Within MACE-MPA-0 (machine-learned potential), La3Rh2NiSn3 (P-62m) is found to have an atomic volume of 22.9 Å³ per atom. KrF2 (Fm-3m) (at 4 GPa) was studied in HSE06+D3(BJ), where its atomic volume equals 15.9 Å³ per atom. Hf2MoSi2 (C2/m) was studied in DFT-PBEsol, where its atomic volume equals 16.7 Å³ per atom. Within r2SCAN+D3(BJ), HfSn2PtSe8 (P2/m) is found to have an atomic volume of 25.3 Å³ per atom.